Relaxed structures from a DFT study of these cases:
- bulk wurtzite ZnO; stress-free
- bulk CsCl-type RuAl; stress-free
- a shorted capacitor of wurtzite ZnO (0001) between RuAl(110) electrodes; 8 cation planes thick, CsCl-type RuAl strained to fit the film, abrupt single-domain model

They can include metastable forms, forms that only their symmetry keeps from distorting, and reference structures, such as a clean host or a free molecule. Many lattices were held, and may come from another functional. Learned potentials proposed many of the starting structures, and made any amorphous part.

A periodic stack of film and electrode (20 Al, 40 O, 20 Ru and 40 Zn atoms), relaxed in r2SCAN+rVV10 with its third lattice vector free:
120
Lattice="0 5.5898 0 -8.0682 2.7949 0 -2.7891 -1.617 32.6354" pbc="T T T"
Zn -1.603 2.635 0.341
O -8.013 2.78 1.822
O -3.216 5.572 1.821
O -4.779 2.789 1.907
O -6.452 5.585 1.904
O -1.584 2.759 2.209
Zn -6.422 3.713 2.543
Zn -4.812 6.504 2.543
Zn -1.58 0.808 2.598
Zn -3.236 3.765 2.64
Zn -7.998 6.56 2.636
O -6.417 3.696 4.507
O -4.796 6.49 4.508
O -1.573 0.869 4.551
O -3.207 3.714 4.584
O -8.007 6.507 4.581
Zn -8.014 2.78 5.226
Zn -4.817 2.754 5.193
Zn -1.572 2.758 5.159
Zn -6.394 5.55 5.196
Zn -3.197 5.575 5.231
O -1.582 2.759 7.132
O -8.03 2.767 7.176
O -4.814 2.756 7.15
O -6.416 5.55 7.154
O -3.198 5.563 7.18
Zn -1.577 0.908 7.812
Zn -6.413 3.692 7.824
Zn -3.193 3.687 7.796
Zn -8.039 6.481 7.793
Zn -4.815 6.49 7.823
O -1.586 0.895 9.769
O -6.428 3.688 9.777
O -3.206 3.685 9.757
O -8.047 6.485 9.755
O -4.82 6.485 9.776
Zn -8.044 2.755 10.42
Zn -4.814 2.757 10.428
Zn -1.59 2.76 10.409
Zn -3.201 5.548 10.407
Zn -6.439 5.554 10.414
O -8.048 2.754 12.381
O -4.819 2.757 12.386
O -1.597 2.759 12.366
O -6.436 5.551 12.37
O -3.205 5.551 12.365
Zn -4.82 0.886 13.017
Zn -1.599 0.899 13.019
Zn -6.435 3.693 13.024
Zn -3.203 3.695 13.027
Zn -8.05 6.474 13.018
O -4.813 0.88 14.975
O -1.598 0.903 14.978
O -6.433 3.704 14.986
O -3.203 3.697 14.984
O -8.052 6.464 14.975
Zn -8.053 2.745 15.578
Zn -4.817 2.748 15.591
Zn -3.2 -0.033 15.656
Zn -1.6 2.76 15.658
Zn -6.431 5.573 15.655
O -8.017 2.722 17.533
O -3.138 -0.025 17.613
O -4.85 2.728 17.55
O -1.648 2.773 17.614
O -6.422 5.591 17.619
Zn -6.442 3.707 18.178
Zn -9.545 3.706 18.309
Zn -3.312 3.704 18.324
Zn -4.749 0.901 18.377
Zn -8.092 6.491 18.374
Ru -8.391 2.367 20.641
Al -6.377 0.933 20.718
Ru -4.351 2.359 20.655
Ru -8.377 5.081 20.654
Ru -4.36 5.093 20.66
Al -2.378 0.934 20.783
Al -2.293 3.722 20.767
Al -6.365 3.722 20.855
Ru -2.335 -0.471 22.896
Al -4.348 0.931 22.894
Ru -6.369 2.315 22.915
Ru -2.336 2.33 22.903
Al -8.384 3.723 22.915
Al -4.356 3.724 22.925
Ru -6.367 5.135 22.909
Al -8.389 6.52 22.877
Al -2.334 0.925 25.04
Al -6.368 3.732 25.05
Al -2.335 3.731 25.046
Ru -4.351 -0.465 25.106
Al -6.369 0.924 25.064
Ru -8.383 2.324 25.086
Ru -4.351 2.325 25.095
Ru -8.388 5.124 25.084
Al -8.392 0.931 27.276
Al -4.357 0.928 27.293
Ru -10.401 2.335 27.318
Ru -6.375 2.326 27.297
Ru -2.336 2.324 27.28
Al -8.388 3.726 27.266
Al -4.356 3.733 27.28
Ru -6.379 5.129 27.337
Ru -6.332 3.646 29.416
Ru -10.474 3.807 29.441
Ru -10.476 6.447 29.396
Ru -6.319 1.013 29.456
Al -4.365 -0.524 30.149
Al -8.557 2.299 30.093
Al -8.255 5.1 30.09
Al -4.354 2.298 30.579
O -5.736 2.062 31.924
O -9.017 2.168 31.925
O -7.799 4.959 31.924
O -4.38 -0.675 32.014
O -3.032 2.067 31.963
Zn -10.713 1.189 32.46
Zn -6.112 3.977 32.462
Zn -7.434 1.199 32.597
Zn -9.395 4 32.591
